[MACE-MPA-0 (machine-learned potential)] Al2GaAs3 (P3m1), (11-20) surface, 8.0 Å film: surface energy = 0.62 J/m²
[GGA-PBEsol] orthorhombic AgSi4 (Fmmm), (100) surface, 4.9 Å thick film: surface energy = 0.44 J/m²
[GGA-PBEsol] tetragonal Co2B (I4/mcm), (101) surface, 6.4 Å thick film: surface energy = 3.13 J/m²
[LDA] zinc-blende CdTe (F-43m), (110) surface, 11.7 Å film (remark: doubtful: it includes the strain energy of another functional's geometry): surface energy = 0.34 J/m²
[PET-OMAD-S (machine-learned potential)] rhombohedral GaAlSb2 (R3m), (11-20) surface, 6.6 Å thick film: surface energy = 0.57 J/m²
[SevenNet-0+D3(BJ) (machine-learned potential)] monoclinic HfSnO4 (P2_1/m), (010) surface, 5.2 Å thick film: surface energy = 1.80 J/m²
[GGA-PBEsol] rhombohedral InGaZnO4 (R3m), (11-20) surface, 5.0 Å thick film: surface energy = 1.22 J/m²
[PET-MAD-S 1.6 (machine-learned potential)] rock-salt CsF (Fm-3m), (110) surface, 4.3 Å film: surface energy = 0.26 J/m²
[r²SCAN] In2GaAlSb4 (Cm), (010) surface, 9.1 Å film: surface energy = 0.49 J/m²
[BKS (force field)] α-quartz SiO2, (10-10) surface, 7.1 Å thick film (remark: doubtful: the cell's symmetry or starting geometry may have kept it from a lower structure): surface energy = 3.21 J/m²; vs experimental value: surface energy = 1 J/m² (quartz, single crystal, (10-10) face)
[GGA-PBE] α-NaVO3 (C2/c), (001) surface, 11.2 Å thick film: surface energy = 0.41 J/m²
[EAM (force field)] tetragonal Fe2CoNi (P4/mmm), (110) surface, 4.1 Å thick film: surface energy = 1.66 J/m²
[GGA-PBEsol] InGaAsSb (P3m1), (11-20) surface, 6.5 Å film: surface energy = 0.50 J/m²
[PET-OMat-S (machine-learned potential)] PbCdSeTe (R3m), (11-20) surface, 4.4 Å film: surface energy = 0.09 J/m²
[GGA-PBEsol] chalcopyrite ZnSnP2 (I-42d), (110) surface, 4.0 Å thick film: surface energy = 0.67 J/m²
[r²SCAN] cubic WMn2Sn (Fm-3m), (110) surface, 8.6 Å thick film (remark: doubtful: it includes the strain energy of another functional's geometry): surface energy = 2.26 J/m²
[PET-OMat-S (machine-learned potential)] CoNi2Al3 (Cmmm), (010) surface, 18.4 Å film: surface energy = 1.56 J/m²
[PET-OMAD-S (machine-learned potential)] monoclinic Sc2In3AlN6 (C2/m), (010) surface, 4.8 Å thick film: surface energy = 1.98 J/m²
[EAM (force field)] FePt2Ni (Pmmm), (110) surface, 4.3 Å film (remark: doubtful): surface energy = 2.39 J/m²
[LDA] monoclinic GeSiN2O (P2_1), (001) surface, 14.4 Å thick film (remark: doubtful: it includes the strain energy of another functional's geometry): surface energy = 1.71 J/m²
[SevenNet-0 (machine-learned potential)] trigonal BaAg2S2 (P-3m1), (11-20) surface, 6.6 Å thick film: surface energy = 0.39 J/m²
[PBE+D3(BJ)] delafossite CuInO2 (R-3m), (10-10) surface, 6.8 Å thick film (remark: doubtful: it includes the strain energy of another functional's geometry): surface energy = 1.48 J/m²
[PET-OMAD-S+D3(BJ) (machine-learned potential)] InAl2P3 (P3m1), (11-20) surface, 4.0 Å film: surface energy = 0.98 J/m²
[LDA] rhombohedral Ga3AlPAs3 (R3m), (11-20) surface, 4.0 Å thick film (remark: doubtful: it includes the strain energy of another functional's geometry): surface energy = 0.71 J/m²
[PBE+D3(BJ)] orthorhombic Rb2S3 (Cmc2_1), (100) surface, 7.6 Å thick film (remark: doubtful: it includes the strain energy of another functional's geometry): surface energy = 0.37 J/m²
[PET-OMAD-S (machine-learned potential)] rhombohedral CdZnSeTe (R3m), (11-20) surface, 6.6 Å thick film: surface energy = 0.34 J/m²
[LDA] orthorhombic PdNiSi2 (Pmn2_1), (010) surface, 16.1 Å thick film (remark: doubtful: it includes the strain energy of another functional's geometry): surface energy = 2.11 J/m²
[SevenNet-0 (machine-learned potential)] trigonal In2GaAlN4 (P3m1), (11-20) surface, 5.1 Å thick film: surface energy = 1.26 J/m²
[PET-MAD-S 1.6 (machine-learned potential)] rhombohedral NbSi3C4 (R3m), (11-20) surface, 7.8 Å thick film: surface energy = 2.50 J/m²
[r2SCAN+D3(BJ)] orthorhombic SrBiO2Cl (Cmcm), (100) surface, 11.4 Å thick film (remark: doubtful: it includes the strain energy of another functional's geometry): surface energy = 1.12 J/m²
[r²SCAN] thortveitite-type Cd2V2O7, (110) surface, 16.6 Å thick film (remark: doubtful: it includes the strain energy of another functional's geometry): surface energy = 0.55 J/m²
[MACE-MPA-0 (machine-learned potential)] orthorhombic CoNi2Si6 (Immm), (001) surface, 22.6 Å thick film: surface energy = 1.33 J/m²